DFT results

Formula; Space group; expt.; Method; Remark; Result
tetragonal scandium cobalt germanide (ScCoGe); P4/nmm, #129; -; r2SCAN meta-GGA; -; bulk modulus B 99 GPa
monoclinic LiBTeO₅ (2 2 1̄); Cc, #9; -; r2SCAN meta-GGA; may be polar; γ_surf 1.07 J m-2
cubic lanthanum iron oxide (LaFe₇O₁₂); Im3̄, #204; -; r²SCAN+U; -; density 5.65 g cm⁻³
V2O5; I4/m; V2O5 (rhombic, Pmmn): density 3.357 g/cm³ (291 K); r²SCAN+D4; -; "density 2.59 g cm⁻³; formation energy with respect to competing phases 53 meV atom⁻¹"